Task: estimate the RPBE//r2SCAN+rVV10 result for the ligand transfer F* + AlCl(CH3)2 → CH3* + AlFCl(CH3), which hands CH3 to a top Al atom (originally bonded to 5 F) on α-AlF₃(112̄0) surface (1.39 nm² cell) (remark: not checked against measurements).
Answer: energy of the most strongly bound state found (relative to the separated reactants) -1.61 eV and reaction energy (from the most strongly bound state found to the separated products) 1.55 eV

Q: What does r2SCAN+rVV10 give for the ligand transfer F* + Al(C2H5)3 → C2H5* + AlF(C2H5)2, which hands C2H5 to a top Zn atom (originally bonded to 4 F and 1 O) on fluorine-passivated wurtzite ZnO(101̄0) with 11.9 fluorine atoms per nm² (1.34 nm² cell) (remark: not checked against measurements; the surface is metastable, as it has a lower form)?
A: The energy of the most strongly bound state found (relative to the separated reactants) is -2.62 eV and the reaction energy (from the most strongly bound state found to the separated products) is 1.98 eV.

Task: estimate the HSE06-D3(BJ)//r2SCAN+rVV10 result for the ligand transfer F* + TiBr4 → Br* + TiFBr3, which hands Br to a top Ga atom (originally bonded to 3 F and 2 O) on fluorinated (010)-oriented beta-phase Ga₂O₃, fluorine areal density 11.6×10¹⁴ cm⁻² (1.37 nm² cell) (remark: not checked against measurements; the surface is metastable, as it has a lower form).
Answer: energy of the most strongly bound state found (relative to the separated reactants) -2.52 eV and reaction energy (from the most strongly bound state found to the separated products) 1.65 eV

Q: What does HSE06-D3(BJ)//r2SCAN+rVV10 give for the ligand transfer F* + Al(C2H5)3 → C2H5* + AlF(C2H5)2, which hands C2H5 to a top Zr atom (originally bonded to 6 F) on (1̄11) surface of β-ZrF₄ (1.80 nm² cell) (remark: not checked against measurements)?
A: The energy of the most strongly bound state found (relative to the separated reactants) is -1.59 eV and the reaction energy (from the most strongly bound state found to the separated products) is 1.73 eV.